Simulation summary

With r2SCAN meta-GGA, we obtain for Sc5SiSe4 (I4/m) an elongation of the equilibrium crystal shape of 1, a degree of flatness of the equilibrium particle shape of 1.01, a proportion of the equilibrium particle surface occupied by the dominant facet type of 50 %, a surface energy weighted by Wulff facet area fractions of 0.63 J/m², a ΔEf (5 nm particle) of -1.551 eV per atom and a sphericity Ψ of the equilibrium particle shape of 0.84.